Calculated properties

crystal & symmetry & case & method & remark & result \\
\hline
N3 Nb1 Ta2 & Imm2 & +2.4% isotropic strain within the (001) plane & DFT (r2SCAN) & doubtful & energy relative to the unstrained cell 24.32 meV/atom \\
Ba1 I6 O18 V1 & P1 & - & DFT (r2SCAN) & - & net moment 0.04 μB per atom \\